Simulation summary

crystal	symmetry	method	softest optical mode frequency at q = 0 (negative if unstable) [1/cm]
Mg3Si2	P43212	DFT-PBEsol	76.20
Rb4BeP2	R-3m, #166	DFT-PBEsol	42.39
CaRhGeSi2	I4mm, #107	PET-OMAD-S (machine-learned potential)	105.2
Co5Pt6Cu	Cmmm, #65	PET-OMat-S (machine-learned potential)	75.98
BiSb5Se6Te3	Cm, #8	MACE-MPA-0+D3(BJ) (machine-learned potential)	41.32
Ca2PtP	Amm2, #38	DFT-PBEsol	82.35
NbMnCoGa	F-43m, #216	MACE-MPA-0 (machine-learned potential)	204.2
YZr5In6	Immm, #71	SevenNet-l3i5 (machine-learned potential)	48.73
V2Co2Zn	P4/mbm, #127	DFT-PBEsol	108.4
YMnC2	P6_3/mmc, #194	DFT-PBEsol	145.5
In6AsSb5	Amm2, #38	DFT-PBEsol	17.57
MoPt3Ni3	P6_3/m, #176	EAM (force field)	59.12
Zr2N2Te	P6_3/mmc, #194	PET-OMAD-S (machine-learned potential)	68.61
La3Cu2Zn	P4/mmm, #123	DFT-PBEsol	49.14
TiMo8	C2/m, #12	DFT-PBEsol	178.9
NaPbIrH6	F-43m	DFT-PBEsol	66.50